Calculated properties

Task: estimate the r²SCAN with semicore states result for an O atom (bonded to 2 Ga and 1 Zn at 1.84 to 1.92 Å) in amorphous phase of InGaZnO4 (270 K/ps quench) (pristine structure from quench run 7) (remark: such values missed their lab check; a learned potential made the glass; the sign means little, as η is near 1).
Answer: oxygen-17 quadrupolar coupling C_Q 4.45 MHz

Q: What does r²SCAN give for an O atom (bonded to 2 Ga and 1 Zn; to 3 Ga and 1 Zn without the defect; 1.68 Å from the defect) at an O vacancy holding two H (charge +2; as one H on metal and a hydroxyl; the missing O was bonded to 2 In, 1 Ga and 1 Zn; nearest metals Zn at 2.0 Å, Ga at 2.1 Å, In at 2.5 Å, In at 2.9 Å and Ga at 3.2 Å) in amorphous In-Ga-Zn oxide (In:Ga:Zn = 1:2:1) (remark: such values missed their lab check; a learned potential made the glass)?
A: The oxygen-17 quadrupolar coupling C_Q is 5.86 MHz and the EFG asymmetry parameter η is 0.65.